Calculated properties

compound & symmetry & case & functional & remark & result \\
\hline
SiPtGe & Pnma & on the lattice of SiCoGe & DFT-r2SCAN & - & mean nearest-neighbour distance 2.318 angstrom; mean bond length between the Pt site and its 9 nearest neighbours 2.552 angstrom \\
Pd$_{3}$IrGe$_{4}$ & C2/m & lattice parameters set to Co$_{3}$IrGe$_{4}$ values & DFT-r2SCAN & - & mean nearest-neighbour distance 2.410 angstrom; mean first-shell distance at the Pd site 2.592 angstrom \\
Mg$_{2}$Cd$_{3}$S$_{4}$Se & Imm2 & lattice parameters set to Mg$_{2}$Zn$_{3}$S$_{4}$Se values & DFT-HSE06 & - & mean nearest-neighbour distance 2.379 angstrom; mean bond length between the Cd site and its 4 nearest neighbours 2.446 angstrom \\
AuP$_{3}$O$_{8}$ & C2/m & - & DFT-r2SCAN & doubtful: two programs disagree under PBEsol & mean nearest-neighbour distance 1.571 angstrom; c-axis lattice parameter 8.351 angstrom; mean bond length between the Au site and its 2 nearest neighbours 2.014 angstrom \\
Mo$_{4}$Au$_{3}$O$_{12}$ & Im$\bar{3}$ & (001)-plane biaxial strain: +2%, cell clamped out of plane & DFT-r2SCAN & - & mean nearest-neighbour distance 2.039 angstrom; smallest first-neighbour distance of gold 2.352 angstrom; longest Au bond length in the first coordination shell 2.391 angstrom \\
Mn4SnSb3 & P-6m2 & spins up-up-down & DFT-PBEsol & - & mean nearest-neighbour distance 2.666 angstrom \\
CoPt3 & Pm-3m & spins up-up-down-down & DFT-PBEsol & - & mean nearest-neighbour distance 2.707 angstrom \\
CuSn$_{2}$Sb$_{3}$ & Cm & (001)-plane biaxial strain: +1%, cell clamped out of plane & DFT-r2SCAN & - & mean nearest-neighbour distance 2.687 angstrom; smallest first-neighbour distance of copper 2.555 angstrom; longest Cu bond length in the first coordination shell 2.582 angstrom \\
In4AlP3Sb2 & Imm2 & on the lattice of In4AlAs3Sb2 & DFT-r2SCAN & - & mean nearest-neighbour distance 2.657 angstrom; mean bond length between the P site and its 4 nearest neighbours 2.619 angstrom \\
HfNi$_{5}$As & P4/mmm & lattice parameters set to TiNi$_{5}$As values & DFT-r2SCAN & - & mean nearest-neighbour distance 2.376 angstrom; mean bond length between the Hf site and its 12 nearest neighbours 2.578 angstrom \\
Mg$_{3}$Pb$_{4}$S$_{3}$Se$_{4}$ & R3m & +3.38% [11$\bar{2}$0]/[0001] shear strain & DFT-r2SCAN & - & mean nearest-neighbour distance 2.807 angstrom; smallest first-neighbour distance of sulfur 2.634 angstrom; longest S bond length in the first coordination shell 3.069 angstrom \\
ZrSiC$_{2}$ & P3m1 & (0001)-plane biaxial strain: +1.5%, cell clamped out of plane & DFT-r2SCAN & - & mean nearest-neighbour distance 1.980 angstrom; smallest first-neighbour distance of silicon 1.849 angstrom; longest Si bond length in the first coordination shell 2.047 angstrom \\
Ti$_{2}$PtNiSi$_{2}$ & R3m & +2.4% strain along [11$\bar{2}$0], no Poisson relaxation & DFT-r2SCAN & - & mean nearest-neighbour distance 2.432 angstrom; smallest first-neighbour distance of platinum 2.512 angstrom; longest Pt bond length in the first coordination shell 2.558 angstrom \\
Ag3LaGa2O6 & C2/m & +2% uniaxial strain along [100], other dimensions held & DFT-HSE06 & - & mean nearest-neighbour distance 2.075 angstrom; smallest first-neighbour distance of silver 2.079 angstrom; longest Ag bond length in the first coordination shell 2.091 angstrom \\
Ca$_{4}$ZnS$_{5}$ & R$\bar{3}$m & lattice parameters set to Ca$_{4}$ZnSe$_{5}$ values & DFT-r2SCAN & - & mean nearest-neighbour distance 2.893 angstrom; mean bond length between the S site and its 6 nearest neighbours 2.912 angstrom \\
SrHgAs & P-6m2 & on the lattice of SrAuAs & DFT-r2SCAN & - & mean nearest-neighbour distance 2.838 angstrom; mean bond length between the Hg site and its 3 nearest neighbours 2.570 angstrom \\
W$_{5}$Se$_{6}$Te$_{4}$ & P$\bar{3}$m1 & lattice parameters set to Pt$_{5}$Se$_{6}$Te$_{4}$ values & r2SCAN+rVV10 & - & mean nearest-neighbour distance 2.637 angstrom; mean bond length between the W site and its 6 nearest neighbours 2.652 angstrom \\
Zn3SnHg2S6 & P1 & -3.6% uniaxial strain along [100], other dimensions held & DFT-HSE06 & - & mean nearest-neighbour distance 2.384 angstrom; smallest first-neighbour distance of tin 2.702 angstrom; longest Sn bond length in the first coordination shell 2.861 angstrom \\
Fe$_{5}$SbAs$_{3}$ & Imm2 & +4.5% [001]/[100] shear strain & DFT-PBEsol & - & mean nearest-neighbour distance 2.375 angstrom; smallest first-neighbour distance of antimony 2.491 angstrom; longest Sb bond length in the first coordination shell 2.611 angstrom \\
4H hexagonal silver & - & +4.5% [1$\bar{1}$00]/[11$\bar{2}$0] shear strain & DFT-r2SCAN & - & mean nearest-neighbour distance 2.835 angstrom; smallest first-neighbour distance of silver 2.835 angstrom; longest Ag bond length in the first coordination shell 2.947 angstrom \\
Al$_{6}$P$_{3}$AsSb$_{2}$ & P3m1 & lattice parameters set to Ga$_{6}$P$_{3}$AsSb$_{2}$ values & DFT-r2SCAN & - & mean nearest-neighbour distance 2.425 angstrom; mean bond length between the Al site and its 4 nearest neighbours 2.482 angstrom \\
BaPtN & P4$_{2}$/mmc & +2.25% [100]/[001] shear strain & DFT-r2SCAN & - & mean nearest-neighbour distance 2.234 angstrom; smallest first-neighbour distance of nitrogen 1.931 angstrom; longest N bond length in the first coordination shell 1.931 angstrom \\
Rb$_{2}$AgLaCl$_{6}$ & Fm$\bar{3}$m & lattice parameters set to Cs$_{2}$AgLaCl$_{6}$ values & DFT-PBEsol & - & mean nearest-neighbour distance 2.908 angstrom; mean bond length between the Rb site and its 12 nearest neighbours 3.824 angstrom \\
Lu$_{3}$MnFeSb$_{3}$O$_{14}$ & R$\bar{3}$m & lattice parameters set to La$_{3}$MnFeSb$_{3}$O$_{14}$ values & DFT-r2SCAN & - & mean nearest-neighbour distance 2.068 angstrom; mean bond length between the Lu site and its 8 nearest neighbours 2.486 angstrom \\
LiYbAg2Sb2 & P-3m1 & +3% biaxial strain in the (0001) plane, other dimensions held & DFT-r2SCAN & - & mean nearest-neighbour distance 2.928 angstrom; smallest first-neighbour distance of lithium 2.941 angstrom; longest Li bond length in the first coordination shell 2.941 angstrom \\
BaYCuS$_{2}$Te & Cmcm & lattice parameters set to BaLaCuS$_{2}$Te values & DFT-PBEsol & - & mean nearest-neighbour distance 2.594 angstrom; mean bond length between the Y site and its 10 nearest neighbours 3.169 angstrom \\
SrMgPd2Hg & I-4m2 & on the lattice of SrMgPd2Zn & DFT-r2SCAN & - & mean nearest-neighbour distance 2.734 angstrom; mean bond length between the Hg site and its 4 nearest neighbours 2.666 angstrom \\
Sc$_{3}$AuGa$_{3}$Ge$_{2}$ & P$\bar{6}$2m & lattice parameters set to Sc$_{3}$NiGa$_{3}$Ge$_{2}$ values & DFT-r2SCAN & - & mean nearest-neighbour distance 2.619 angstrom; mean bond length between the Au site and its 9 nearest neighbours 2.647 angstrom \\
Nb$_{2}$Ti$_{3}$V$_{4}$ & P$\bar{3}$m1 & - & DFT-r2SCAN & doubtful & mean nearest-neighbour distance 2.370 angstrom; smallest first-neighbour distance of vanadium 2.173 angstrom \\
In$_{2}$B$_{2}$PAs$_{3}$ & Cm & (010)-plane biaxial strain: +1.5%, cell clamped out of plane & DFT-r2SCAN & - & mean nearest-neighbour distance 2.234 angstrom; smallest first-neighbour distance of indium 2.525 angstrom; longest In bond length in the first coordination shell 2.654 angstrom \\
Ga$_{8}$Se$_{5}$S$_{3}$ & P3m1 & (0001)-plane biaxial strain: +2%, cell clamped out of plane & r2SCAN+D3(BJ) & - & mean nearest-neighbour distance 2.425 angstrom; smallest first-neighbour distance of sulfur 2.385 angstrom; longest S bond length in the first coordination shell 2.386 angstrom \\
lithium gallium telluride & I4/mcm & lattice parameters set to InGaTe$_{2}$ values & DFT-r2SCAN & - & mean nearest-neighbour distance 2.845 angstrom; mean bond length between the Li site and its 10 nearest neighbours 3.553 angstrom \\